DFT results

With r2SCAN, we obtain for MgCu$_5$ (C2/m, No. 12) a stiffness matrix element C$_{44}$ of 81.4 GPa, a stiffness matrix element C$_{55}$ of 44.3 GPa, a stiffness matrix element C$_{66}$ of 75.9 GPa, a stiffness matrix element C$_{15}$ of 29.5 GPa, a stiffness matrix element C$_{25}$ of 2.2 GPa and a stiffness matrix element C$_{35}$ of -27.2 GPa.